Calculated properties

At the PBEsol+U+V (U and V by linear response) level, Li7VF9 (Cm) (element: V) shows a maximum local magnetic moment (PBEsol+U+V) of 2.20 Bohr magnetons. At the PBEsol+U+V (U and V by linear response) level, CrBr3 (R-3) (element: Cr) shows a maximum local magnetic moment (PBEsol+U+V) of 3.14 Bohr magnetons. According to PBEsol+U+V (U and V by linear response), ScWO4 (Pnc2) (element: W) has a maximum local magnetic moment (PBEsol+U+V) of 0.37 Bohr magnetons. At the PBEsol+U+V (U and V by linear response) level, Cs2CuFeBr6 (I4/mmm) (element: Fe) shows a maximum local magnetic moment (PBEsol+U+V) of 3.82 Bohr magnetons. At the PBEsol+U+V (U and V by linear response) level, CoTeO4 (P2_1/c) (element: Co) shows a maximum local magnetic moment (PBEsol+U+V) of 2.60 Bohr magnetons. According to PBEsol+U+V (U and V by linear response), VMo3O6 (Pc) (element: Mo) has a maximum local magnetic moment (PBEsol+U+V) of 1.69 Bohr magnetons. According to PBEsol+U+V (U and V by linear response), Na2NiF5 (Immm) (element: Ni) has a maximum local magnetic moment (PBEsol+U+V) of 0.87 Bohr magnetons. According to PBEsol+U+V (U and V by linear response), CuFeO(AsO4) (C2/c) (element: Fe) has a maximum local magnetic moment (PBEsol+U+V) of 3.95 Bohr magnetons.